First-principles data

ZrTi2Co2Si3 (Cmcm, orthorhombic) / DFT (r2SCAN) / average distance between Ti and its 15 nearest neighbours 2.905 angstrom
ordered Zr0.5Ti2.5Co2Si3 (Amm2, orthorhombic) / DFT (r2SCAN) / average distance between Ti and its 15 nearest neighbours 2.896 angstrom